Within r²SCAN+rVV10, the reaction Al-N-H* + SiH2Cl2 → Al-N-SiH2Cl* + HCl (next cycle's ligand exchange; following N-H* + AlMe3 → N-AlMe2* + CH4 and then N-AlMe2* + NH3 → N-AlMe(NH2)* + CH4 and then N-AlMe(NH2)* + NH3 → N-Al(NH2)2* + CH4; the grafted Al is bonded to one N and two NH2 of the surface) on β-Si3N4(0001) with 6.0 NH2 and 6.0 NH per nm² (1.50 nm² cell) is found to have a Si–N interatomic distance for the new bond in the product structure of 1.68 Å.